Computed values

## cubic Rh2CoAl [Fm-3m]
r2SCAN meta-GGA results
enthalpy of formation: -0.5 eV per atom

## orthorhombic ErCo3Si2 [Imma]
r2SCAN meta-GGA results
enthalpy of formation: -0.6 eV per atom

## monoclinic Fr2AmO2F4 [C2/m]
r2SCAN meta-GGA results
enthalpy of formation: -2.8 eV per atom

## monoclinic CaLa5N6 [C2/m]
r2SCAN meta-GGA results
enthalpy of formation: -1.4 eV per atom

## MgTi5Zn6 [Immm]
r2SCAN meta-GGA results
enthalpy of formation: -0.2 eV per atom

## Sr2VO3(PO4) [Cm]
r2SCAN meta-GGA results
enthalpy of formation: -3.0 eV per atom

## Rb2LiNbSe4 [Fddd]
r2SCAN+rVV10 results
enthalpy of formation: -1.3 eV per atom

## triclinic C13H20BNO2 [P-1]
r2SCAN+rVV10 results
enthalpy of formation: -0.3 eV per atom